Computed values

r²SCAN with HSE06 band edges run on monoclinic double perovskite Sr2InNbO6, chromium substitutional on niobium (remark: further charges may be stable) finished: trap level Et − Ev (+/0) = 1.58 eV, donor ionization energy (+/0) = 3.69 eV
HSE06 run on BaMg(CO3)2 (barium magnesium carbonate) (space group R-3c, #167), fluorine substitutional on oxygen (remark: further charges may be stable) finished: trap level Et − Ev (+/−) = 3.48 eV, trap depth Ec − Et (+/−) = 2.79 eV